{"compound": "(010) Cu2CdGeS3Te surface", "space_group": "Cm", "system": "15.8 Å thick layer", "method": "r²SCAN", "calculated band gap [eV]": 1.08}
{"compound": "Ti2MnIr2CoAl2", "space_group": "P-4m2", "method": "PBEsol+DMFT", "max. long-lived d moment (PM state) [μB]": 0.569, "maximum short-time (τ = 0) d-shell moment [μB]": 1.950}
{"compound": "CuTeSeCl", "space_group": "P21/c", "system": "isolated sheet, thickness of 2 layers", "method": "r2SCAN+D3(BJ)", "hole conductivity effective mass (directional harmonic mean) [m_e]": 1.272}
{"compound": "AuIn3SnSb", "space_group": "Pmm2", "system": "Bi substituting for Sn, 1 in 4", "method": "r²SCAN", "DOS near EF (about ±0.4 eV) [states/eV per atom]": 0.456}
{"compound": "Ba2Ca3Ag2", "space_group": "C2/m", "method": "r2SCAN+SOC", "DOS near EF (about ±0.2 eV) [states/eV per atom]": 0.858}
{"compound": "Bi8Te9S3", "space_group": "Pm", "method": "r2SCANh", "calculated band gap [eV]": 1.33}
{"compound": "(100) YFe4Si2 surface", "space_group": "P42/mnm", "system": "7.0 Å thick layer", "method": "HISS", "remark": "doubtful: it includes the strain energy of another functional's geometry", "surface energy σ [J m-2]": 2.03}
{"compound": "MnFe8Pt2Pd", "space_group": "Pm", "system": "neutral N interstitial, 24-atom cell, from the pure elements", "method": "r²SCAN", "remark": "not the ground state; doubtful: it includes the strain energy of another functional's geometry", "defect formation energy [eV]": 0.12}
{"compound": "WPd9Zn2", "space_group": "P4/mmm", "method": "PET-MAD-S 1.6 (machine-learned potential)", "ΔEf [eV atom⁻¹]": -0.28}
{"compound": "Y2SiS", "space_group": "I41/amd", "system": "neutral S_i, 32-atom host supercell, chemical potentials taken from the elemental phases", "method": "HSE06", "remark": "doubtful: it includes the strain energy of another functional's geometry", "defect formation energy [eV]": 0.40}
{"compound": "Ru4SeCl9Br2", "space_group": "P1", "system": "middle pair", "method": "HSE06+D3(BJ)", "DOS near EF (about ±0.4 eV) [states/eV per atom]": 0.227}
{"compound": "Sr4CaCdAl14", "space_group": "I-42m", "method": "vdW-DF", "remark": "doubtful: it includes the strain energy of another functional's geometry", "ΔEf [eV atom⁻¹]": -0.33}
{"compound": "CdInPSe", "system": "(11-20)-oriented film, approximately 8 Å thick, indexed in the ordered unit cell, with As on the outermost P sites", "method": "TASK", "electron affinity χ [eV]": 3.21}
{"compound": "SrSiO3", "space_group": "Pna21", "method": "optB86b-vdW", "electron band mass [m_e]": 0.51}
{"compound": "Cs2Rb2K4PdPt3Te8", "space_group": "P1", "method": "r²SCAN", "remark": "doubtful", "electron band mass [m_e]": 0.54}
{"compound": "InNiO3", "space_group": "R3c", "system": "Cd_Ni, 1 out of 8", "method": "PBEsol", "cell parameter a [Å]": 5.243, "unit cell dimension c [Å]": 13.55, "doped-site bond distance d_avg, averaged over the 6 nearest neighbours [Å]": 2.199, "lattice volume change on a per-atom basis [%]": 3.627}